{"formula": "melt-quenched amorphous InGaZnO4 (quench rate 3 K/ps)", "case": "O atom (bonded to 1 In and 2 Zn; 2.99 Å from the defect) at interstitial H (charge -1; as H on metal; nearest metals Zn at 1.8 Å, In at 2.0 Å, In at 2.4 Å, Ga at 2.7 Å and Ga at 2.7 Å)", "xc": "HSE06 on r2SCAN geometries", "remark": "such values missed their lab check; a learned potential made the glass; usually not the lowest form at this charge", "¹⁷O quadrupolar coupling constant C_Q [MHz]": 3.86}